Computed values

Compound & System & Functional & Remark & Result \\
\hline
Ru(0001) with 1 ML of H in fcc sites & C atom (in C6H19N2Si, which has no bond to the surface; bonded to 3 H and N; C-N 1.49 Å; one of 3 alike) of reacted SiMe2(NMe2)2 (turned into C6H19N2Si (with H from the slab, with no bond to the surface)), coverage = 0.99/nm2 & RPBE ΔSCF on r2SCAN+rVV10 geometries & its lab check passed, but had no case like this; other products may be lower; the hole is probably overscreened in this small cell; a charge-transfer final state, so the main line may lie higher & C 1s core-electron binding energy (CEBE) from EF on a scale anchored to one measured line 287.18 eV \\
amorphous SiO₂ surface with OH at an areal density of 4.1 nm⁻² & C atom (in a molecule with no bond to the surface; bonded to 3 H and C) of intact adsorbed Si(nPr)(OMe)3, coverage = 0.69/nm2 & PBEsol ΔSCF on r2SCAN+rVV10 geometries & its lab check passed, but had no case like this; one small patch, and a learned potential made the glass; the surface is metastable, as it has a lower form & BE(C 1s) relative to E_vac of the surface prior to adsorption (single-line experimental calibration) 289.42 eV \\